We ran r2SCAN on HSE06 geometries on W at the Ti position in tetragonal SrTiO3 (charge +1, spin 1/2, about C1 symmetry, nucleus: O with 1 Ti at 1.95 Å, 1 W at 1.97 Å and 2 Sr at 2.74 to 2.76 Å, 1.97 Å from the atom with the most spin) (remark: some of the distortion may be the host's own) and found that its ¹⁷O quadrupolar coupling constant C_Q is -1.41 MHz and its spin density integrated over the atom's Voronoi cell is 0.017 electrons.
We ran r2SCAN on HSE06 geometries on a defect pair of Ge at the Y position and Ge at the Y position in cubic Y2O3 (charge +1, spin 1/2, on the Y site with 6 O at a mean 2.28 Å and the Y site with 6 O at a mean 2.28 Å, about C1 symmetry, nucleus: O with 1 Ge at 1.85 Å and 3 Y at 2.36 to 2.47 Å, 1.85 Å from the atom with the most spin) (remark: this charge is never the stable one) and found that its ¹⁷O quadrupolar coupling constant C_Q is -4.87 MHz and its spin density integrated over the atom's Voronoi cell is 0.059 electrons.
When Ru at an interstitial site in alpha-Al2O3 (charge -1, spin 1/2, about C1 symmetry, nucleus: O with 3 Al at 1.86 to 2.01 Å and 1 Ru at 2.01 Å, 2.01 Å from the atom with the most spin) is calculated with PBEsol on HSE06 geometries (remark: this charge is never the stable one; the sign means little, as η is near 1), the ¹⁷O quadrupolar coupling constant C_Q is -3.79 MHz.
When Cd on Ge's site in rutile GeO2 (P42/mnm) (charge 0, spin 1, about D2h symmetry, nucleus: O with 3 Ge at 1.87 to 1.91 Å, 4.44 Å from the atom with the most spin, mean of 8 alike) is calculated with r2SCAN on HSE06 geometries, the ¹⁷O quadrupolar coupling constant C_Q is 7.57 MHz and the spin density integrated over the atom's Voronoi cell is 0.024 electrons.
When Rh on Ga's site in beta-Ga2O3 (C2/m) (charge +2, spin 1, on the Ga site with 6 O at a mean 2.00 Å, about Cs symmetry, nucleus: O with 1 Rh at 1.91 Å and 2 Ga at 1.91 Å, 1.91 Å from the atom with the most spin) is calculated with DD-PBE0 on HSE06 geometries (remark: the sign means little, as η is near 1), the ¹⁷O quadrupolar coupling constant C_Q is 5.06 MHz.
We ran r2SCAN on HSE06 geometries on a defect pair of Y at the Hf position and Y at the Hf position in hafnon (HfSiO4) (charge 0, spin 1, about C2h symmetry, nucleus: O with 1 Si at 1.68 Å and 2 Y at 2.35 to 2.45 Å, with the most spin, mean of 2 alike) and found that its ¹⁷O quadrupolar coupling constant C_Q is -9.64 MHz and its spin density integrated over the atom's Voronoi cell is 0.595 electrons.
When Au on Ga's site in InGaZnO4 (P2/m) (Ga and Zn ordered in rows, charge -1, spin 1/2, about Cs symmetry, nucleus: O with 2 Zn at 1.90 Å, 1 Ga at 1.94 Å and 1 Au at 2.35 Å, 2.35 Å from the atom with the most spin) is calculated with r2SCAN on HSE06 geometries, the ¹⁷O quadrupolar coupling constant C_Q is 0.66 MHz and the spin density integrated over the atom's Voronoi cell is 0.066 electrons.
We ran HSE06 on Nb at the Zr position in baddeleyite (ZrO2) (charge 0, spin 1/2, about C1 symmetry, nucleus: O with 1 Nb at 2.00 Å and 2 Zr at 2.10 to 2.15 Å, 2.0 Å from the atom with the most spin) (remark: the sign means little, as η is near 1) and found that its ¹⁷O quadrupolar coupling constant C_Q is 1.47 MHz and its electric field gradient asymmetry parameter is 0.94.
We ran r2SCAN on HSE06 geometries on a defect pair of S at the O position and Sr at the Hf position in monoclinic HfO2 (P2_1/c, #14) (charge +1, spin 1/2, on the O site with 3 Hf at a mean 2.08 Å, about C1 symmetry, nucleus: O with 1 S at 1.66 Å, 2 Hf at 2.19 to 2.25 Å and 1 Sr at 2.46 Å, 1.66 Å from the atom with the most spin) (remark: this charge is never the stable one) and found that its ¹⁷O quadrupolar coupling constant C_Q is -7.94 MHz and its spin density integrated over the atom's Voronoi cell is 0.138 electrons.
We ran DD-PBE0 on HSE06 geometries on an O-site vacancy in ZrSiO4 (I4_1/amd, #141) (charge +1, spin 1/2, about Cs symmetry, nucleus: O with 1 Si at 1.66 Å and 2 Zr at 2.16 to 2.27 Å, 3.92 Å from the atom with the most spin) (remark: this charge is never the stable one; the sign means little, as η is near 1) and found that its ¹⁷O quadrupolar coupling constant C_Q is 3.58 MHz.
We ran r2SCAN on HSE06 geometries on a defect pair of Ga at the Mg position and Ga at the Mg position in MgO (charge +1, spin 1/2, about C2v symmetry, nucleus: O with 2 Ga at 2.03 to 2.27 Å and 4 Mg at 2.05 to 2.21 Å, 2.27 Å from the atom with the most spin, mean of 2 alike) (remark: this charge is never the stable one) and found that its ¹⁷O quadrupolar coupling constant C_Q is -2.29 MHz and its spin density integrated over the atom's Voronoi cell is 0.078 electrons.
We ran r2SCAN on HSE06 geometries on S on O's site next to a vacancy of O in wurtzite ZnO (P63mc) (charge +1, spin 1/2, about Cs symmetry, nucleus: O with 4 Zn at 1.93 to 2.00 Å, 1.93 Å from the atom with the most spin, mean of 2 alike) (remark: this charge is never the stable one) and found that its ¹⁷O quadrupolar coupling constant C_Q is -1.46 MHz and its spin density integrated over the atom's Voronoi cell is 0.027 electrons.
We ran PBEsol on HSE06 geometries on Ga on In's site next to interstitial O in bixbyite In2O3 (Ia-3) (charge +1, spin 1/2, on the In site with 6 O at a mean 2.19 Å, about C1 symmetry, nucleus: O with 1 Ga at 1.96 Å and 3 In at 2.18 to 2.29 Å, 2.57 Å from the atom with the most spin) (remark: the sign means little, as η is near 1) and found that its ¹⁷O quadrupolar coupling constant C_Q is 2.09 MHz.
When a defect pair of N at the O position and Si at the La position in hexagonal La2O3 (charge +3, spin 1/2, on the O site with 4 La at a mean 2.39 Å, about C1 symmetry, nucleus: O with 5 La at 2.41 to 2.99 Å, 3.13 Å from the atom with the most spin) is calculated with r2SCAN on HSE06 geometries, the ¹⁷O quadrupolar coupling constant C_Q is 0.93 MHz and the spin density integrated over the atom's Voronoi cell is 0.031 electrons.
When Y at the Ti position in rutile (TiO2) (charge 0, spin 1/2, about C1 symmetry, nucleus: O with 3 Ti at 1.94 to 2.00 Å, 2.76 Å from the atom with the most spin) is calculated with r2SCAN on HSE06 geometries (remark: the sign means little, as η is near 1), the ¹⁷O quadrupolar coupling constant C_Q is 1.36 MHz.
When a defect pair of Sn at the Si position and Cu at an interstitial site in low quartz (SiO2) (charge +2, spin 1/2, about C1 symmetry, nucleus: O with 2 Si at 1.65 to 1.67 Å and 1 Cu at 2.22 Å, 2.22 Å from the atom with the most spin) is calculated with DD-PBE0 on HSE06 geometries (remark: the sign means little, as η is near 1), the ¹⁷O quadrupolar coupling constant C_Q is -4.76 MHz.